LaAlWO6 (P312) by r²SCAN → largest shear thickness coupling k2 1.8 %, largest clamped film e31f 0.93 C/m², largest harvesting figure 4.1 GPa
CdHgMg2Se4 (I-42m, No. 121) by r2SCAN+rVV10 and r2SCAN → largest shear thickness coupling k2 3.7 %, largest clamped film e31f 0.31 C/m², largest harvesting figure 1.0 GPa
IrSrTeO6 (P312, No. 149) by r2SCAN and HSE06 → largest shear thickness coupling k2 0.3 %, largest clamped film e31f 0.18 C/m², largest harvesting figure 0.32 GPa
BaZrSi3O9 (P-6c2) by r²SCAN → largest shear thickness coupling k2 0.7 %, largest clamped film e31f 0.24 C/m², largest harvesting figure 0.71 GPa
In5CuSe4S4 (P-42m, No. 111) by r2SCAN+rVV10 and r2SCAN → largest shear thickness coupling k2 4.5 %, largest clamped film e31f 0.36 C/m², largest harvesting figure 1.2 GPa
CoCaOS (P63mc, No. 186) by r2SCAN and HSE06 → largest shear thickness coupling k2 2.8 %, largest clamped film e31f 0.55 C/m², largest harvesting figure 3.1 GPa
Sr2ZnSbP (Cmc21) by r2SCAN+rVV10 and r2SCAN → largest shear thickness coupling k2 0.8 %, largest clamped film e31f 0.24 C/m², largest harvesting figure 0.39 GPa
K2Te2 (P-62m, No. 189) by r2SCAN+rVV10 and r2SCAN → largest shear thickness coupling k2 0.1 %, largest clamped film e31f 0.02 C/m², largest harvesting figure 0.01 GPa
MnSb3P6O24 (P1, No. 1) by r2SCAN+U and HSE06 → largest shear thickness coupling k2 1.4 %, largest clamped film e31f 0.31 C/m², largest harvesting figure 1.6 GPa
W3MoSe6S2 (P3m1) by r2SCAN+rVV10 and r2SCAN → largest shear thickness coupling k2 0.0 %, largest clamped film e31f 0.05 C/m², largest harvesting figure 0.02 GPa
ZnMgTe2 (I-42d, No. 122) by r2SCAN+rVV10 and r2SCAN → largest shear thickness coupling k2 0.2 %, largest clamped film e31f 0.06 C/m², largest harvesting figure 0.1 GPa
VO2F (Cc) by r²SCAN → largest shear thickness coupling k2 41.4 %, largest clamped film e31f 2.36 C/m², largest harvesting figure 22.7 GPa